Computed values

beta-MnO2
functional: GGA-PBEsol
a: 4.371 Å
c: 2.829 Å
expt.: a = 4.4 Å (pyrolusite (β, rutile type), approximate, rounded value)

tetragonal Ga2MnNiRh4 (P4/mmm, no. 123), neutral vacant Ga site (Va_{Ga}) (site 2 of 2), 32-atom simulation cell
functional: PBEsol+DMFT
max. long-lived d moment (PM state): 3.761 μ_B
largest instantaneous d-shell magnetic moment: 3.903 μ_B

post-titanite CaGe2O5, Se on the Ge site (Se_{Ge}) (6-fold site), 1 of 8 replaced
functional: HSE06
a: 7.484 Å
unit-cell parameter b: 8.314 Å
c: 5.753 Å
avg. dopant–NN distance (6 neighbors): 2.039 Å
change in average atomic volume: 3.029 %

monoclinic ordered GaSe0.5S0.5 (P2/m, no. 10), 2D sheet, 2 layers thick
functional: HSE06+D3(BJ)
E_vac − E_VBM: 6.14 eV

Fe6Co3Pt4Ni3 (Cmmm)
functional: GGA-PBEsol
density of states within about 0.4 eV of the Fermi energy: 0.934 states/eV per atom
DOS spin polarization near E_F: -33.63 %
maximum spin magnetic moment on a single atom: 2.811 μ_B

SbGaSe2Te (Pm)
functional: r²SCAN+D3(BJ)
average volume per atom: 28.1 Å³ per atom

Ga4S2SeTe, 2D sheet
functional: r²SCAN+D4
remark: doubtful
E_vac − E_VBM: 5.53 eV

hexagonal Al3Ge2NiY3 (P-62m, no. 189)
functional: GAM
density of states within about 0.2 eV of the Fermi energy: 0.417 states/eV per atom

Np2Rh2In (P4/mbm), (100) surface, 3.7 Å film
functional: r²SCAN
remark: doubtful: it includes the strain energy of another functional's geometry
surface formation energy: 1.16 J/m2

rhombohedral CuGePSe (11-20) surface (R3m, no. 160), 9.6 Å thick film
functional: LDA
E_vac − E_VBM: 4.94 eV

orthorhombic O5TaV (Pnma, no. 62), Ag on the vanadium site (Ag_{V}), 1 of 4 replaced
functional: HSE06
avg. dopant–NN distance (4 neighbors): 2.219 Å
change in average atomic volume: 2.439 %

tetragonal CoNb2Rh (P4/mmm, no. 123), neutral Nb-on-Co antisite (Nb_{Co}), 32-atom simulation cell
functional: PBEsol+DMFT
max. long-lived d moment (PM state): 0.275 μ_B
largest instantaneous d-shell magnetic moment: 1.736 μ_B

monoclinic AuBr3K (1 0 0) surface (C2/m, no. 12), 16.2 Å thick film
functional: HISS
E_vac − E_VBM: 6.48 eV

orthorhombic Ir4Ta3W (Pmmm, no. 47), Pt on the Ir site (Pt_{Ir}) (next to 4 Ir, 6 Ta and 2 W), 1 of 16 replaced
functional: BEEF-vdW
remark: doubtful: it includes the strain energy of another functional's geometry
substitutional energy: -0.05 eV

trigonal HfSe3TaTe (P3m1, no. 156), neutral vacant Se site (Va_{Se}) (site 3 of 3), 24-atom host supercell, chemical potentials taken from the elemental phases
functional: r²SCAN+D3(BJ)
E_form: 3.75 eV

ZnO (F-43m), Ge substituting for Zn, 1 in 16
functional: WC
remark: doubtful: it includes the strain energy of another functional's geometry
substitutional energy: 1.74 eV

monoclinic C2N5Zr7 (C2/m, no. 12), neutral vacant Zr site (Va_{Zr}) (site 3 of 4), 42-atom simulation cell
functional: r²SCAN
mean outward relaxation of the nearest neighbours around the defect: 0.143 Å
max. displacement of host atoms: 0.164 Å

trigonal Au2In3PtY3 (P31m, no. 157), neutral Y-on-In antisite (Y_{In}), 27-atom host supercell, chemical potentials taken from the elemental phases
functional: LDA
remark: doubtful: it includes the strain energy of another functional's geometry
E_form: 0.17 eV

KTl (Cmce), neutral K vacancy (next to 4 K and 6 Tl), 24-atom cell
functional: r²SCAN+D4
total spin magnetic moment of the cell: 0.986 μ_B
maximum spin magnetic moment on a single atom: 0.052 μ_B

rhombohedral NbRuZr3 (R3m, no. 160)
functional: GGA-PBEsol
density of states within about 0.4 eV of the Fermi energy: 0.936 states/eV per atom
energy relative to the composition-weighted average of Zr4Ru and Nb4Ru in their R-3m forms: 4.612 meV per atom

tetragonal As2CuO2Y2Zn (P-4m2, no. 115), Ag on the Zn site (Ag_{Zn}), 1 of 4 replaced
functional: r²SCAN
density of states within about 0.4 eV of the Fermi energy: 0.237 states/eV per atom

hexagonal Cu6MgZn6 (10-11) surface (P6/mmm, no. 191), 7.6 Å thick film
functional: r²SCAN
work function φ: 4.45 eV

tetragonal Cl6PoRb2 (1 0 1) surface (I4/m, no. 87), 6.0 Å thick film
functional: HSE06
E_vac − E_VBM: 7.45 eV

monoclinic As5Ga4In2P (Cm, no. 8), Sn on the In site (Sn_{In}) (next to 2 As and 2 P), 1 of 6 replaced
functional: r²SCAN
a: 13.56 Å
unit-cell parameter b: 4.085 Å
c: 11.64 Å
avg. dopant–NN distance (4 neighbors): 2.633 Å
change in average atomic volume: 0.965 %

monoclinic Au2ORb4 (0 1 0) surface (C2/m, no. 12), 8.7 Å thick film
functional: HISS+SOC
calculated direct gap E_g,dir: 1.970 eV

hexagonal Pb7RuSn (P-6, no. 174)
functional: PBEsol+DMFT
calculated bandgap: 0.00 eV

triclinic O2Si (P1, no. 1), Nb on the Si site (Nb_{Si}) (site 2 of 4), Nb doping level: 25%
functional: PBEsol+SOC
total spin magnetic moment of the cell: 0.999 μ_B
maximum absolute local orbital moment: 0.048 μ_B

C54 Si2Ti, Pt on the Ti site (Pt_{Ti}), 1 of 12 replaced
functional: GGA-PBEsol
density of states within about 0.4 eV of the Fermi energy: 0.350 states/eV per atom

tetragonal CrPd3Ti4 (1 1 0) surface (P4/mmm, no. 123), 4.1 Å thick film
functional: PBEsol+SOC
surface formation energy: 2.08 J/m2

Sc6Sb2P (P-62m), neutral Sc interstitial, 27-atom cell, from the pure elements
functional: HSE06
remark: doubtful: it includes the strain energy of another functional's geometry
E_form: 3.73 eV

orthorhombic Hg2MgSSe2 (1 1 0) surface (Cmc21, no. 36), 12.6 Å thick film
functional: mTASK
E_vac − E_VBM: 5.79 eV

Pd5AuCu4 (Amm2)
functional: r²SCAN+D3(BJ)
formation energy per atom: -0.12 eV atom⁻¹